- bare Cu(111) slab, Ge atom (bonded to 4 N) of intact adsorbed Ge(NMe2)4, at a coverage of 1.14/nm²: r2SCAN+rVV10 d_min(Ge–N) 1.82 Å, longest Ge-N bond distance 1.90 Å, perpendicular height above the outermost heavy atom of the adsorbate-free substrate 3.5 Å
- Al₂Au (Fm3̄m), C at a vacancy of Au near Au on Al's site: r2SCAN distance of the C defect from the nearest ideal Au lattice position 0.82 Å
- TeZn, Mg-on-Zn substitution (Mg_Zn), electrically neutral: r2SCAN + T-matrix and Boltzmann transport (remark: this method missed its lab check; the change in the bonds probably reaches beyond the atoms calculated) lattice thermal conductivity at 300 K for a defect concentration of 1 × 10¹⁷ cm⁻³ 18.1 W/m·K, κ_lat(300 K) at a defect concentration of 1×10¹⁸ cm⁻³ 18.1 W/m·K, phononic thermal conductivity at 300 K with 1 × 10¹⁹ defects per cubic centimetre 17.9 W/m·K, phonon thermal conductivity at 300 K and a defect density of 1 × 10²⁰ cm⁻³ 16.3 W/m·K, lattice thermal conductivity (LTC) with 1 × 10^21 defects/cm^3 at T = 300 K 9.82 W/m·K
- monoclinic-phase HfO₂(1̄11) without adsorbates, one impact of a neutral 25 eV Ar atom, incident 55° off normal, on a line 1.80 Å from Hf 1.2 Å below the top and 1.58 Å from O 0.4 Å below the top, slab at 0 K: r2SCAN molecular dynamics (remark: one trajectory, not a mean) maximum depth d_max of Ar below the topmost host atom (negative above it) -0.47 Å, projectile–Hf distance of closest approach 2.01 Å, projectile–O distance of closest approach 1.69 Å, highest single-atom oxygen recoil energy in the target 7.86 eV, highest single-atom hafnium recoil energy in the target 0.76 eV
- alpha-quartz SiO2 (P3221), C on O's site next to Ge on Si's site, in its lowest form at each charge: r2SCAN (remark: the supercell may bias an open shell's anisotropy; not checked against measurements) dE_f/dε_∥ ((001) biaxial strain, tension positive, charge state -1, E_F = E_VBM) -60 meV/%, rate of change of the formation energy with uniaxial-stress tensile strain along [100], q = -1, Fermi energy at the valence band edge, lowest value over orientations -49 meV/%, maximum strain derivative of the defect formation energy over orientations, uniaxial tension along [100], charge state -1, Fermi level at the VBM -13 meV/%
- a 6-layer stack of BN in Ab Ca Ab Bc Ca Ab stacking, sites lettered from the bottom, anions in capitals: optB86b-vdW (remark: not checked against measurements) mean on-site electrostatic potential of layer 2 with respect to that of layer 1 (layers labeled from the bottom) -112.5 mV, mean on-site electrostatic potential of layer 3 with respect to that of layer 2 (layers labeled from the bottom) 141.7 mV, mean on-site electrostatic potential of layer 4 with respect to that of layer 3 (layers labeled from the bottom) 146.3 mV, mean on-site electrostatic potential of layer 5 with respect to that of layer 4 (layers labeled from the bottom) 144.9 mV, mean on-site electrostatic potential of layer 6 with respect to that of layer 5 (layers labeled from the bottom) 117.9 mV
- Zn₂SnO₄ (P₄₁₂₂) doped with 1.5×10^21 cm^-3 Sb on Zn sites (6.25% substitution), periodic supercell, dopant charge state q = 0, site next to 4 O, undoped r2SCAN cell parameters, site point group 2, SOC not included: TASK on r2SCAN geometries (remark: not checked against measurements) v_doped/v_undoped (band velocity at the Fermi surface, supercell folding corrected) 0.88, unfolded spectral weight at the Fermi wave vector k_F 81 %, Sb-derived fraction of the band at the Fermi level E_F 6.2 %, contribution of the replaced host atom to the band at the Fermi surface before doping 1.8 %
- O-covered Ir(111) (0.25 ML, fcc sites, 2×2), Cl atom (bonded to Ta, and to Ir of the surface; one of 2 alike) of intact adsorbed TaCl5, at a coverage of 0.98/nm²: PBEsol ΔSCF on r2SCAN+rVV10 geometries (remark: not checked against measurements; at best metastable, as a reacted form is lower; a bond of the surface opens) ΔE_B(Cl 2p3/2) + Φ(adsorbate-free surface), relative to the average over 5 Cl bonded to Ta in gaseous TaCl₅ -2.23 eV
- Ta₃N₅ in non-crystalline form, reaction Ta-N + HBr → Ta-Br + H-N of one molecule with one Ta-N bond, one 1.94 Å bond screened for low product energy, nearest neighbours 5 N for the attacked Ta and 3 Ta for the leaving N, whose remaining bonds lie 100° and 102° from this one: r2SCAN+rVV10 (remark: a learned potential made the glass) calculated E_LUMO − E_HOMO at Γ for the starting cell without the molecule 1.72 eV
- In-Ga-Zn oxide (amorphous, 5:1:3 metal atomic ratio), O atom (bonded to 4 In; 2.43 Å from the defect) at an O vacancy holding one H (charge -1; as H on metal; the missing O was bonded to 4 In; nearest metals In at 1.8 Å, In at 1.9 Å, In at 2.1 Å, In at 2.8 Å and Ga at 3.7 Å): r2SCAN (remark: such values missed their lab check; a learned potential made the glass; it may ionize in a larger cell; metals trap two of the electrons, and in HSE06 such forms are almost never as stable as charge +1) C_Q(¹⁷O) 2.55 MHz, electric field gradient asymmetry parameter 0.81
- transfer of one hydrogen atom from (CH₃)₃CNH₂* to the surface, leaving CH₃C(CH₂)(CH₃)NH₂*, on Mo(110) initially covered with 2.3 EtCp groups/nm², in-plane cell area 1.75 nm²: optB88-vdW//rev-vdW-DF2 (remark: the same calculation in rev-vdW-DF2 missed its lab check on clean surfaces' barriers) transition-state energy relative to the adsorbed reactant 0.89 eV
- amorphous Ga-Zn oxide (Ga:Zn = 2:1), Ga atom (bonded to 4 O; 3.81 Å from the defect) at an O vacancy holding one H (charge +1; as H on metal; the missing O was bonded to 2 Ga and 1 Zn; nearest metals Ga at 1.7 Å, Zn at 1.8 Å, Ga at 3.0 Å, Zn at 3.3 Å and Ga at 3.5 Å): LAK on r2SCAN geometries (remark: such values missed their lab check; a learned potential made the glass) ⁷¹Ga quadrupolar coupling constant C_Q -17.1 MHz
- amorphous In-Ga-O with In:Ga = 2:1, O atom (bonded to 4 In; 2.32 Å from the defect) at interstitial H (charge +1; as a hydroxyl; nearest metals In at 2.3 Å, In at 2.5 Å, In at 2.8 Å, In at 2.8 Å and In at 2.8 Å): LAK on r2SCAN geometries (remark: such values missed their lab check; a learned potential made the glass) C_Q(¹⁷O) -2.43 MHz
- In-Ga-Zn oxide (amorphous, 3:1:1 metal atomic ratio), O atom (bonded to 3 In and 1 Zn; 3.91 Å from the defect) at an O vacancy holding one H (charge -1; as H on metal; the missing O was bonded to 2 In and 2 Zn; nearest metals Zn at 1.7 Å, In at 1.9 Å, Zn at 2.2 Å, In at 2.4 Å and Zn at 3.3 Å): HSE06 on r2SCAN geometries (remark: such values missed their lab check; a learned potential made the glass; it may ionize in a larger cell; metals trap two of the electrons, and in HSE06 such forms are almost never as stable as charge +1) C_Q(¹⁷O) -0.74 MHz
- amorphous In-Ga-Zn oxide (In:Ga:Zn = 4:1:1), In atom (with a share of the trapped electrons; neighbours O at 2.09, 2.14, 2.15 and 2.20 Å; nearest metal In at 2.77 Å; 5.42 Å from the defect) at interstitial H (charge -1; as a hydroxyl; nearest metals Ga at 2.5 Å, Ga at 2.5 Å, In at 2.6 Å, In at 2.7 Å and In at 2.8 Å): LAK on r2SCAN geometries (remark: such values missed their lab check, which had only other elements; a learned potential made the glass; the structure isn't a minimum in HSE06; metals trap two of the electrons, and in HSE06 such forms are almost never as stable as charge +1) ¹¹⁵In nuclear quadrupole coupling constant (C_Q) 315 MHz, electric field gradient asymmetry parameter 0.44
- amorphous SiO2 between Mo(110) electrodes with 1.8 more O per nm², interstitial B (1.7 Å into the amorphous SiO2 from the electrode's outer plane; nearest its centre are B at 0.0 Å, O at 1.4 Å and O at 1.4 Å) in a stack: PBEsol on r2SCAN geometries (remark: atoms' shifts narrowly missed their lab check; one small model of the interface; the stack has a lower, rebuilt form; includes a wider rearrangement of the stack) initial-state O 1s core-electron binding energy shift (ΔCEBE) induced by the defect on one atom lying 1.4 Å from its centre, the lower in value of 2 classes at that radius 0.50 eV, defect-induced chemical shift of the oxygen 1s binding energy (initial state, one atom, higher-valued of 2 environments at 1.4 Å from the defect centre) 1.27 eV, initial-state Mo 3d BE with the defect minus that without it, for one atom 2.3 Å from the defect center -0.10 eV, initial-state Mo 3d BE with the defect minus that without it, for one atom 2.4 Å from the defect center -0.25 eV, initial-state Mo 3d BE with the defect minus that without it, for one atom 2.7 Å from the defect center -0.04 eV, initial-state Si 2p BE with the defect minus that without it, for one atom 2.8 Å from the defect center 0.28 eV
- zinc-blende CdS (F4̄3m), Ag interstitial defect (Agᵢ): DD-RSH-CAM (remark: a lower state may be missing; this method missed its lab check) highest stable charge q 1 e, minimum stable charge q_min 0.00 e
- ordered In₀.₅Ga₀.₅As, Ga primary knock-on atom (PKA), CuAu-ordered zinc blende, PKA bonded to 4 As, 144-atom supercell, 0 K, recoil along [-0.41 -1 -0.02], 41° from the nearest bond direction, impact parameter 1.3 Å to the As atom 4.7 Å ahead, single trajectory at E_PKA = 24.8 eV: HSE06 on r2SCAN geometries (remark: not checked against measurements) excess energy of the relaxed damaged cell over the undamaged cell 5.66 eV
- GaSb(110) at zero adsorbate coverage, etch step (*Br)(*Sb)GaBr2 → the surface without it + GaBr3(g) (GaBr3 leaving; once the site has reacted with 3 Br2), surface area of 1.58 nm² per cell: r2SCAN+rVV10 (remark: not checked against measurements) reaction energy with products at infinite separation, best site found 1.06 eV
- reaction Ni(iPr-dad)2* → Ni(CH3CH(CH3)NCHCHNC(CH3)CH3)(iPr-dad)* + H* on Ni/Si-terminated NiSi(111) precovered with 3.9 I per nm², 1.54 nm² cell, iPr-dad: 1,4-diisopropyl-1,4-diazabutadiene: optB88-vdW//rev-vdW-DF2 (remark: the same calculation in rev-vdW-DF2 missed its lab check on clean surfaces' barriers) transition-state energy relative to the adsorbed reactant 0.64 eV
- reaction Ru(dmbd)(CO)3* → Ru(dmbd)(CO)2* + CO* on Ru(10-15) precovered with 5.9 O per nm², 1.69 nm² cell, dmbd: 2,3-dimethylbutadiene: harmonic transition-state theory on r2SCAN+rVV10//rev-vdW-DF2 (remark: the same calculation in rev-vdW-DF2 missed its lab check on clean surfaces' barriers; the search may have missed a lower arrangement of the layer; may be too fast, as any rise to the separated fragments isn't counted) base-10 logarithm of the forward reaction rate constant in s⁻¹ at 200 °C 12.1, base-10 logarithm of the forward reaction rate constant in s⁻¹ at 300 °C 12.3, base-10 logarithm of the forward reaction rate constant in s⁻¹ at 400 °C 12.4, decadic logarithm of the reactive sticking coefficient at 300 °C in the absence of blocking by the layer 0.0
- orthorhombic Hf₀.₅Zr₀.₅O₂ sandwiched between W(001) electrodes with 6.0 additional O atoms/nm², O atom (bonded to 2 Zr at 2.02 to 2.20 Å and 1 W at 2.09 Å; 2.4 Å from the defect's centre; 1.8 Å into the orthorhombic Hf0.5Zr0.5O2 from the electrode's outer plane that the polarization points towards) at F on O's site (2.4 Å into the orthorhombic Hf0.5Zr0.5O2 from the electrode's outer plane that the polarization points towards) in a stack: PBEsol ΔSCF on r2SCAN geometries (remark: atoms' shifts narrowly missed their lab check; one small model of the interface; the stack has a lower, rebuilt form) ΔBE (O 1s, same atom, with defect minus without) 0.25 eV, initial-state term of ΔE_B(O 1s) relative to the same atom in the defect-free model 0.25 eV, core-hole screening contribution to the O 1s shift with respect to the same atom in the absence of the defect 0.00 eV
- ordered Hf₀.₅Zr₀.₅O₂ (Pc), La-on-Hf substitution neighboring an Al-on-Zr substitution (La_Hf–Al_Zr), polar orthorhombic phase, Hf and Zr in alternate (001) planes, charge -1, spin 1/2, about C1 symmetry, nucleus: O with 2 Hf at 2.04 to 2.14 Å and 1 Zr at 2.16 Å, 4.6 Å from the atom with the most spin: DD-PBE0 on HSE06 geometries (remark: this charge is never the stable one) isotropic part of the ¹⁷O hyperfine tensor -4.48 MHz, A_dip(¹⁷O) (A∥ = A_iso + 2A_dip) -4.98 MHz, e²qQ/h for ¹⁷O 1.52 MHz, Voronoi spin population of the atom 0.028 electrons
- Al₃Sc (Pm3̄m), free-standing (111) nanofilm (thickness 0.71 nm), 3 atomic layers thick, top surface covered by an ordered nitrogen overlayer at 3.5 atoms nm⁻², T = 300 K, current ∥ [101̄]: PBEsol on rescaled r2SCAN geometries (remark: not checked against measurements) Sharvin conductance per unit width with E_F shifted by +0.2 eV 3.22 G₀/nm
- alpha-quartz GeO₂, Cd-on-Ge substitution (Cd_Ge): r2SCAN nearest-neighbour Cd–O distance, charge state +4 2.16 Å, magnitude of the Cd displacement from its lattice site for defect charge +4 2.37 Å, nearest-neighbour Cd–O distance, charge state +3 2.05 Å, magnitude of the Cd displacement from its lattice site for defect charge +3 2.21 Å, nearest-neighbour Cd–O distance, charge state +2 2.02 Å, magnitude of the Cd displacement from its lattice site for defect charge +2 2.07 Å
- ordered In₀.₅Al₀.₅P (P4̄m2), Rh-on-In substitution (Rh_In): r2SCAN (remark: this charge state isn't settled) Bader charge on Rh for defect charge state q = 0 0.00 e, Bader charge on Rh for defect charge state q = -1 -0.03 e, Bader charge on Rh for defect charge state q = -2 -0.06 e
- gaseous Mg(NEtMe)(OH), name: (ethylmethylamido)(hydroxo)magnesium: G0W0@ωB97X-D3(BJ)//ωB97X-D3(BJ) binding energy of occupied level 1 counted down from the HOMO, degenerate levels counted once 7.7 eV
- amorphous In-Ga-Zn oxide (In:Ga:Zn = 2:3:1), Ga atom (bonded to 4 O; 3.58 Å from the defect) at interstitial H (charge -1; as a hydroxyl; nearest metals Ga at 2.4 Å, Ga at 2.8 Å, Zn at 2.8 Å, In at 2.9 Å and In at 3.1 Å): LAK on r2SCAN geometries (remark: such values missed their lab check; a learned potential made the glass; it may ionize in a larger cell; metals trap two of the electrons, and in HSE06 such forms are almost never as stable as charge +1; includes a lasting rearrangement of the glass) ⁷¹Ga quadrupolar coupling constant C_Q -12.9 MHz
- gaseous PCl2(hmds), name: (bis(trimethylsilyl)amino)dichlorophosphine: binary-encounter-Bethe (BEB) theory on Hartree-Fock orbitals with an ωB97M-V threshold (remark: not checked against measurements) total cross section for ionization by electron impact at 70 eV 33.5 Å², total cross section for ionization by electron impact at 100 eV 32.4 Å², total cross section for ionization by electron impact at 200 eV 25.3 Å², total cross section for ionization by electron impact at 500 eV 14.6 Å², total cross section for ionization by electron impact at 1000 eV 8.77 Å²
- MoN (Pnma), Ir-on-Mo substitution (Ir_Mo): optB86b-vdW on r2SCAN geometries (remark: not checked against measurements; the perfect host can distort, which makes this less sure) Ir impurity formation energy, referenced to bulk Ir and bulk Mo 3.29 eV
- wurtzite ZnO (P63mc), Na on Zn's site next to a vacancy of O, net spin 1 μB at charge 0 and 0 μB at charge -1: HISS (remark: one charge is never the lowest (negative U)) mass-weighted lattice relaxation ΔQ between the 0 and -1 charge states 5.49 amu^½ Å, maximum displacement of any atom between the q = 0 and q = -1 geometries 0.41 Å
- amorphous In-Zn-O with In:Zn = 1:1, O atom (neighbours Zn at 1.93 Å (which has 4 O), Zn at 1.95 Å (4 O), Zn at 2.17 Å (4 O), In at 2.20 Å (5 O); 2.61 Å from the defect) at an O vacancy (charge +2; the missing O was bonded to 1 In and 3 Zn; nearest metals In at 1.9 Å, Zn at 2.2 Å, Zn at 2.6 Å, Zn at 3.0 Å and Zn at 3.3 Å): LAK ΔSCF on r2SCAN geometries (remark: not checked against measurements; a learned potential made the glass; includes a lasting rearrangement of the glass; without the cell's charged background, about 0.2 eV higher per unit of positive charge) ΔBE(O 1s) relative to the O mean in the defect-free film 0.18 eV